Computed values

corundum (Al$_{2}$O$_{3}$), lanthanum–fluorine defect pair (LaAl–FO), charge 0, spin 1/2, about C1 symmetry, nucleus: Al with 5 O at 1.78 to 2.07 Å, 2.79 Å from the atom with the most spin by HSE06 (remark: this charge is never the stable one; the isotropic part lacks core polarization) -> smallest-magnitude principal value of the ²⁷Al hyperfine tensor 56.5 MHz, intermediate-magnitude principal component of A(²⁷Al) 56.8 MHz, largest-magnitude principal value of the ²⁷Al hyperfine tensor 71.6 MHz
NiSi(010) (clean surface, Pnma indexing, b = shortest axis), Ta atom (bonded to 5 N) of intact adsorbed Ta(NMe2)5, surface coverage 0.44 nm⁻² by r2SCAN ΔSCF on r2SCAN+rVV10 geometries (remark: its lab check passed, but had no case like this; the thin slab distorts; the surface is metastable, as it has a lower form; its calibration, in a metal, may not carry over; at best metastable, as a reacted form is lower; less sure for a transition metal in a compound) -> Ta 4f7/2 core-level binding energy relative to E$_{F}$ (calibrated against one experimental peak) 25.15 eV
(101) surface of α-cristobalite SiO$_{2}$ with 4.9 Q³ silanols per nm², reaction O-GaMe2* + OH → O-GaMe(CH2)* + H2O (hydrogen abstraction by a radical; following O-H* + GaMe3 → O-GaMe2* + CH4; the grafted Ga is bonded to one O and one OH of the surface), periodic cell with a 1.63 nm² cross section by HSE06-D3(BJ)//r2SCAN+rVV10 -> theoretical thin-slab band gap including surface states before the reaction 6.05 eV, ε$_{HOMO}$ of the starting slab relative to the vacuum level -7.37 eV, vacuum-referenced LUMO level of the slab prior to the reaction -1.32 eV, theoretical electronic gap of the thin slab model with its surface states following the reaction and release of any volatile product 3.86 eV, energy of the slab's highest occupied state with respect to vacuum after reaction and desorption of any gaseous byproduct -6.46 eV, lowest unoccupied energy level of the product slab with respect to vacuum, without any gaseous by-product -2.61 eV
clean GaAs(110) surface under +3.0% in-plane strain, neutral In atom on Ga's site, 1.44 nm² slab cell by r2SCAN+rVV10 (remark: this method missed its lab check) -> segregation energy from the sixth atomic layer to the top atomic layer, negative if favourable -0.14 eV, 6th-to-2nd-layer segregation energy, negative when segregation is favoured -0.05 eV, ΔE$_{seg}$(L6→L3), negative for favourable segregation -0.03 eV, segregation energy to the 4th atomic layer from the 6th (negative = energetically favored) 0.01 eV
reaction Al(CH3CH(CH2)CH3)3* → Al(CH3CH(CH2)CH3)2* + CH3CH(CH2)CH3* on Al/Sc-terminated Al3Sc(111) precovered with 15.3 Al per nm², simulation cell of 2.03 nm² in the surface plane by harmonic transition-state theory on rev-vdW-DF2 (remark: this method missed its lab check on clean surfaces' barriers; the surface itself rearranges; the layer rearranges into a higher form than its reference, and a lower one may exist; no saddle, as the path falls straight to the products; may be too fast, as any rise to the separated fragments isn't counted) -> log10 of the reactive sticking probability at 300 °C 0.0
GaN(10-10) slab whose top Ga atoms each carry one NH$_{2}$ and whose top N atoms each carry one H, reaction N-H* + WF6 → N-WF5* + HF (first ligand exchange), periodic cell with a 0.99 nm² cross section by rev-vdW-DF2//r2SCAN+rVV10 (remark: r2SCAN+rVV10 missed its lab check on barriers; other bonds change too) -> activation energy E$_{a}$ measured from the adsorbed state 0.86 eV, relative energy of the TS (separated reactants = 0) -0.41 eV, backward activation energy from the adsorbed product complex 1.06 eV
HfO$_{4}$Zr (#7), substitutional sulfur impurity at the oxygen site (SO), 2Hf+1Zr-coordinated O site (mean 2.11 Å), net spin polarization 1 μB in the +3 charge state and 0 μB in the +2 charge state, +2 state taken in its metastable configuration by HISS (remark: one charge is never the lowest (negative U); this method missed its lab check) -> (+3/+2) level relative to the valence band maximum 1.29 eV, (+3/+2) level's depth below the conduction band minimum 5.21 eV
amorphous multicomponent oxide with In, Ga and Zn cations in a mole ratio of 10:1:1, O atom (bonded to 2 In and 2 Zn; 2.93 Å from the defect) at an O vacancy (charge +2; the missing O was bonded to 2 In and 2 Zn; nearest metals Zn at 2.2 Å, In at 2.3 Å, In at 2.5 Å, Zn at 2.5 Å and In at 3.4 Å) by LAK on r2SCAN geometries (remark: such values missed their lab check; a learned potential made the glass) -> C_Q (e²qQ/h) of ¹⁷O -1.90 MHz
IrO$_{2}$ (#136), $\mathrm{Sn_{i}}$ diffusion by optB86b-vdW on r2SCAN geometries (remark: not checked against measurements) -> E$_{m}$ along [001] 0.85 eV, migration barrier in all three dimensions 1.83 eV, highest saddle-point energy along the Sn diffusion path relative to bulk Sn 5.28 eV, relative energy of the true interstitial configuration, referenced to the most stable configuration with the atom on a host site 0.01 eV, migration barrier for purely interstitial diffusion, without occupying a host lattice site 0.84 eV
reaction HF + W(O)$_{2}$(OH)(NHW(O)$_{2}$(OH)) → W(O)$_{2}$(OH)(NH$_{2}$) + W(O)$_{2}$F(OH) in aqueous solution, undissociated solutes at 1 mol L⁻¹ in pure water, no explicit solvent molecules by r2SCAN-D4/SMD//B3LYP-D4 (remark: checked against only a few measurements; the continuum hydrates HF too weakly) -> free energy of reaction ΔG$_{r}$ (T = 25 °C) -71.9 kJ mol⁻¹
hexagonal La$_{2}$O$_{3}$, vacancy–hafnium defect pair (VO–HfLa), charge -3, spin 1, on the O site with 4 La at a mean 2.39 Å, about Cs symmetry, nucleus: La with 7 O at 2.39 to 2.82 Å, 6.58 Å from the atom with the most spin by PBEsol on HSE06 geometries (remark: the ground state is unsure) -> atomic spin population (Voronoi partitioning) -0.002 electrons
an extra Ti atom in amorphous W50Si20N30, relaxed from the largest voids, mean over sites by PBEsol on r2SCAN geometries (remark: the same calculation in r2SCAN missed its lab check; a learned potential made the glass; other atoms move most in some hops; the glass settled further at some sites; single hops understate the barrier to diffusion) -> smallest single-jump activation barrier 1.80 eV, saddle-point solution energy of the lowest-barrier hop vs. bulk Ti 0.23 eV
Al (#225), potassium diffusion by exchange with a vacancy, on the Al sublattice, in a pair with one Al vacancy by optB86b-vdW on r2SCAN geometries (remark: not checked against measurements) -> migration barrier in all three dimensions 0.79 eV, maximum saddle-point energy of the dopant-moving jumps, with the lowest dopant–vacancy pair as zero 0.79 eV, vacancy–solute binding energy, positive for attraction 0.73 eV
O$_{3}$ adsorbed on fluorinated wurtzite ZnO(0001), with 5.6 bridging F per nm², 0.92 intact molecules per nm² by rev-vdW-DF2//r2SCAN+rVV10 (remark: not checked against measurements; the gap nearly closes, so it's sensitive to the cell and method; the slab has an unscreened polarization field; a bond of the surface opens) -> adsorption energy (negative if bound) -0.83 eV
In$_{2}$O$_{3}$ with an amorphous structure, O atom (bonded to 4 In; 3.02 Å from the defect) at interstitial H (charge -1; as H on metal; nearest metals In at 1.9 Å, In at 2.8 Å, In at 2.8 Å, In at 3.1 Å and In at 3.5 Å) by r²SCAN (remark: not checked against measurements; a learned potential made the glass; usually not the lowest form at this charge; without the cell's charged background, about 0.2 eV higher per unit of positive charge; with the core hole its sign may differ) -> O 1s BE shift (initial state only) vs. mean O BE of the defect-free film 0.17 eV, initial-state contribution to the O 1s binding energy shift, referenced to the same atom with no defect present -0.07 eV
gas-phase protonolysis of CpRu(CO)2Et by CH$_{3}$SH, giving Ru(C$_{2}$H$_{5}$)(CH$_{3}$S)(CO)$_{2}$ and CpH by ωB97X-D3(BJ) -> entropy of activation at 298 K with respect to the free reactants (singlet channel, 1 bar standard state) -180.9 J/(mol K), ΔE$_{ZPE}$ (singlet TS minus separated reactants) -7.4 kJ mol⁻¹
Ru(0001), with a full layer of H in fcc hollows, C atom (in C8H21HfO4; bonded to 2 H, O and C; C-O 1.41 Å, C-C 1.52 Å; one of 3 alike) of reacted Hf(OEt)4 (turned into C8H21HfO4 (with H from the slab, on Ru)), coverage 0.63 per nm² by PBEsol ΔSCF on r2SCAN+rVV10 geometries (remark: its lab check passed, but had no case like this; other products may be lower) -> C 1s core-level binding energy relative to E$_{F}$ (calibrated against one experimental peak) 285.97 eV
P substituting for Al at the coincidence interface of Al3Sc(111) with N-terminated WC-type TaN(0001), one solute atom per 0.87 nm², matched at 1:4 surface cells, rotated by 0°, TaN strained by -1.6% and -1.6% by RPBE (remark: the same calculation in r2SCAN missed its lab check; an idealized interface, with no sites tried inside the TaN; the conductor would break within itself first; the fracture surfaces are metastable) -> change in ideal work of separation per segregant atom, Rice-Wang thermodynamic model, segregant on the Al$_{3}$Sc fracture surface (negative if embrittling) -0.91 eV
the transition state of the gas-phase ligand exchange RhCl3 + SiH2Cl2 → RhHCl2 + SiHCl3, triplet path by ωB97X-D3(BJ) -> length of the forming Si–Cl bond 2.26 angstrom, Mayer bond order of the forming Si-Cl bond 0.72
polar orthorhombic ZrO$_{2}$ (space group 29) with a cation-site Ti fraction of 12.5%, (111) film, 0% biaxial strain, Zr$_{28}$Ti$_{4}$O$_{64}$ SQS cell, homogeneous polarization switching via the tetragonal phase by LDA (remark: the same calculation in r2SCAN+rVV10 missed its lab check; real films switch at far lower fields) -> forward-switching intrinsic E$_{c}$, from the steepest gradient of the energy–polarization path 8.5 MV/cm, intrinsic coercive field from max. dE/dP along the path, backward switching 11.2 MV/cm
amorphous multicomponent oxide with In, Ga and Zn cations in a mole ratio of 2:1:2, O atom (bonded to 1 In, 1 Ga and 1 Zn; to 1 Ga and 2 Zn without the defect; 2.45 Å from the defect) at interstitial H (charge +1; as a hydroxyl; nearest metals Ga at 2.5 Å, Ga at 2.5 Å, Zn at 2.6 Å, In at 2.7 Å and In at 2.7 Å) by r²SCAN (remark: such values missed their lab check; a learned potential made the glass; includes a lasting rearrangement of the glass) -> C_Q (e²qQ/h) of ¹⁷O 4.40 MHz, asymmetry η$_{Q}$ of the quadrupole coupling tensor 0.12
Pt2Si (I4/mmm), free-standing 1.83 nm thick (112) film, 9 atomic layers, 300 K, current along [1-10] by PBEsol + non-self-consistent spin-orbit coupling on rescaled r2SCAN geometries (remark: not checked against measurements) -> ballistic conductance per width G/W at -0.2 eV relative to the Fermi level 7.17 G₀/nm, ballistic conductance per width G/W at -0.1 eV relative to the Fermi level 7.47 G₀/nm, ballistic conductance per width G/W at +0.1 eV relative to the Fermi level 7.77 G₀/nm, ballistic conductance per width G/W at +0.2 eV relative to the Fermi level 8.15 G₀/nm
amorphous-phase CaMgSi$_{2}$O$_{6}$, reaction Mg-O + HF → Mg-F + H-O of one molecule with one Mg-O bond, at one 1.92 Å bond picked for a low transition state, with the attacked Mg bonded to 5 O, and the leaving O to 1 Si, 1 Mg and 1 Ca at angles of 119° and 131° to the bond by r2SCAN+rVV10 (remark: a learned potential made the glass; other bonds change too; the molecule falls apart with no barrier; the attacked bond doesn't fully break) -> ZPE correction to the reaction energy (from the gas-phase molecule and pristine glass) 0.10 eV
amorphous In-Zn mixed oxide with a molar In-to-Zn ratio of 5:1, nearest metal to an H on metal at interstitial H (charge -1) by LAK on r2SCAN geometries (remark: such values missed their lab check, which had only other elements; a learned potential made the glass; some sites aren't minima in HSE06; some sites include a lasting rearrangement of the glass; most sites probably have a lower form) -> mean magnitude of the ¹¹⁵In quadrupolar coupling constant C_Q over 25 sites where that atom is In 233 MHz, unsigned quadrupolar coupling C_Q of the ¹¹⁵In nucleus, lowest value among 25 sites where the species is In 78 MHz, max abs(C_Q) for ¹¹⁵In over 25 sites where that atom is In 470 MHz, 1σ variation over 25 In sites in the unsigned ¹¹⁵In NMR quadrupolar coupling C_Q 90 MHz, site-averaged ¹¹⁵In quadrupolar coupling magnitude abs(C_Q) over 6 sites bonded to 4 O and 1 H 220 MHz, site-averaged ¹¹⁵In quadrupolar coupling magnitude abs(C_Q) over 18 sites bonded to 5 O and 1 H 224 MHz
AlN, scandium–lithium defect pair (ScAl–LiAl), charge 0, spin 1, about Cs symmetry, nucleus: Li with 4 N at 1.91 to 2.16 Å, part of the defect, 2.15 Å from the atom with the most spin by HSE06 -> a$_{iso}$(⁷Li) -4.46 MHz, axial component b of the ⁷Li hyperfine tensor (A∥ = A$_{iso}$ + 2b) -1.58 MHz, C$_{Q}$(⁷Li) 0.33 MHz, asymmetry of the EFG tensor 0.45, atomic spin population (Voronoi partitioning) 0.068 electrons, integrated s spin density inside the atomic PAW sphere -0.001 electrons
H interface diffusion at the Mo(110) ∥ TiN(111) CSL interface (N termination), 14:13 surface unit cells, twist angle 0.8°, in-plane strain in TiN of 0.2% and -2.7% by r²SCAN (remark: this method missed its lab check; an idealized interface) -> segregation energy from the energetically most favorable site in bulk molybdenum (negative if exothermic) -0.75 eV
Al$_{3}$InP$_{4}$ (#215), substitutional bismuth impurity at the indium site (BiIn), atomically ordered alloy by r²SCAN -> nearest-neighbour distance d$_{NN}$ of Bi (neighbour: P), charge +1 2.68 angstrom, off-center distance of the Bi dopant, charge state +1 0.01 angstrom, nearest-neighbour distance d$_{NN}$ of Bi (neighbour: P), charge 0 2.73 angstrom, off-center distance of the Bi dopant, charge state 0 0.01 angstrom
amorphous Ga-Zn mixed oxide with a molar Ga-to-Zn ratio of 2:1, Ga atom (bonded to 4 O at 1.80 to 1.87 Å), defect-free, melt-quenched sample 5 by HSE06 on r2SCAN geometries (remark: such values missed their lab check; a learned potential made the glass) -> ⁷¹Ga quadrupolar coupling constant C_Q -14.8 MHz
single P adatom on uncoated TaC(100) by rev-vdW-DF2 (remark: the same calculation in r2SCAN+rVV10 missed its lab check on barriers) -> adatom migration barrier for hopping in the most favourable direction 0.906 eV
the aqueous oxidation of the Ge-Ge bond of GeH3-GeH3 (a cluster model of germanium) by H2O2 with NH3, 3 further explicit waters, etchant at 1 mol/L, its parts already together, one-step oxidation by LC-ωPBE-D3(BJ)/SMD//B3LYP-D4 (remark: this method missed its lab check; ωB97M-V's barriers for Ge and SiGe are far above those from measured etch rates) -> overall free-energy barrier ΔG‡ (25 °C, largest climb from the reactants or any earlier minimum) 171.8 kJ mol⁻¹, per-bond log10 TST rate (rate in s⁻¹) for 1 M preassociated etchant at T = 25 °C -17.3
reaction MoBr$_{4}$(g) + SiH$_{3}$N(CH$_{3}$)$_{2}$(g) → Mo(N(CH$_{3}$)$_{2}$)Br$_{3}$(g) + SiH$_{3}$Br(g) (ligand exchange) by transition-state theory with Eckart tunneling on ωB97M-V//ωB97X-D3(BJ) (remark: not checked against measurements; a lower saddle may exist; overstated, as the saddle lies below the reactants) -> decadic logarithm of the reaction rate constant in cm³ per molecule per second at 100 °C in the high-pressure limit -16.0, decadic logarithm of the reaction rate constant in cm³ per molecule per second at 200 °C in the high-pressure limit -15.9, decadic logarithm of the reaction rate constant in cm³ per molecule per second at 300 °C in the high-pressure limit -15.7, decadic logarithm of the reaction rate constant in cm³ per molecule per second at 400 °C in the high-pressure limit -15.6
Ti substituting for W at the coincidence interface of tetragonal WSi$_{2}$(110) with Ta-terminated WC-type TaN(0001), areal solute density 1/0.71 nm⁻², commensurate 4:9 surface cells, θ = 0.2°, ε(TaN) = 3.1%, 2.3% by r²SCAN (remark: this method missed its lab check; an idealized interface, with no sites tried inside the TaN; the host has moments that may be an artifact; the conductor would break within itself first) -> change in ideal work of separation per segregant atom, Rice-Wang thermodynamic model, segregant on the TaN fracture surface (negative if embrittling) 1.08 eV, shift in the work of separation per unit interface area due to segregation, for cleavage leaving the solute on TaN 0.24 J m-2